Simulation summary

Crystal, Space group, Case, Theory, Remark, Result
"protolysis of Sb(N(CH3)2)3 by CH3OH in the gas phase, giving Sb(N(CH3)2)2(CH3O) and HN(CH3)2", -, -, ωB97M-V//ωB97X-D3(BJ), -, reaction enthalpy ΔH_r (298 K) -32.5 kJ mol⁻¹; Gibbs free energy change for the reaction at 100 °C and 1 bar -37.1 kJ mol⁻¹; Gibbs free energy change for the reaction at 200 °C and 1 bar -38.6 kJ mol⁻¹; Gibbs free energy change for the reaction at 300 °C and 1 bar -40.2 kJ mol⁻¹; Gibbs free energy change for the reaction at 400 °C and 1 bar -41.7 kJ mol⁻¹
aqueous reaction of water with the SiGe model cluster Si(GeH3)(OH)2-GeH3 that breaks the Si–Ge bond, -, "no further explicit waters, etchant at 1 mol/L, direct path with no adduct", ωB97M-V/C-PCM//B3LYP-D4, this method missed its lab check, "free energy of the pre-reaction complex with respect to the isolated reactants at 25 °C 6.5 kJ mol⁻¹; Gibbs energy of activation Δ‡G at 25 °C referenced to the separated reactants (Si–O bond making, Si–Ge bond breaking, hydrogen transfer) 127.3 kJ mol⁻¹; G(product complex) − G(separated reactants) at 25 °C -83.6 kJ mol⁻¹"
h-boron nitride, No. 194, "aluminum–beryllium defect pair (Al_B–Be_B), at the measured lattice, charge +1, spin 1, about C1 symmetry, nucleus: Be with 3 N at 1.55 to 1.58 Å, part of the defect, 1.58 Å from the atom with the most spin", PBEsol on HSE06 geometries, -, A_iso(⁹Be) 3.05 MHz; axial component b of the beryllium-9 hyperfine tensor (A∥ = A_iso + 2b) -0.58 MHz; beryllium-9 nuclear quadrupole coupling constant (NQCC) 2.14 MHz; atomic spin population (Voronoi partitioning) 0.009 electrons
bare Pd(111), -, "ordered monolayer of the thiol C12H26S (R-SH → RS* + ½ H2, R = dodecyl)", BEEF-vdW on rev-vdW-DF2 geometries, "not checked against measurements; r2SCAN+rVV10's magnetism here may be an artefact; a small difference, which magnifies errors", energy change per molecule added on taking the packing density from 3.81 to 4.36 per nm² (negative if energy is released) -1.2 eV; energy change per molecule added on taking the packing density from 4.36 to 5.09 per nm² (negative if energy is released) 0.2 eV